Calculated properties

crystal & symmetry & case & theory & result \\
\hline
rhombohedral tetraaluminium tricarbide & - & uniaxial strain ε = -1% along [0001] & PET-OMAD-S (machine-learned potential) & strain energy E$_{s}$ 1.279 meV/atom; applied uniaxial stress (σ > 0 for tension) -3.526 GPa \\
AlBAs2 & R3m & +2.4% uniaxial strain along [1-100] & PBE & strain energy E$_{s}$ 4.500 meV/atom; applied uniaxial stress (σ > 0 for tension) 3.174 GPa \\
tetragonal strontium calcium aluminum oxide (SrCaAl$_{2}$O$_{6}$) & P4/mmm & uniaxial strain ε = -0.75% along [001] & MACE-MPA-0 (machine-learned potential) & strain energy E$_{s}$ 0.325 meV/atom; applied uniaxial stress (σ > 0 for tension) -1.270 GPa \\
SiO2 & P6222 & +3% biaxial strain in the (11-20) plane & non-SCC DFTB (tight binding) & strain energy E$_{s}$ 15.88 meV/atom; average of the two in-plane principal stresses (tension taken as positive) 6.525 GPa \\